When a C atom (bonded to 3 F, and to Ru of the surface) of intact adsorbed CF3 on Ru(0001) (clean surface) (θ = 0.99 nm⁻²) is calculated with r²SCAN ΔSCF on r²SCAN+rVV10 geometries (remark: its lab check passed, but had no case like this), the core-level C 1s binding energy (from the Fermi level, calibrated to one measured line) is 289.49 eV.
When N on O's site in alpha-quartz SiO2 (P3221) (charge 0, spin 1/2, about C1 symmetry, nucleus: O with 2 Si at 1.61 Å, 2.79 Å from the atom with the most spin) is calculated with PBEsol on HSE06 geometries, the isotropic ¹⁷O hyperfine coupling a is 1.38 MHz, the axial ¹⁷O hyperfine coupling b (A∥ = a + 2b) is -1.01 MHz, the quadrupole coupling eQVzz/h of ¹⁷O is -5.04 MHz and the net spin on the atom (in its Voronoi cell) is 0.004 electrons.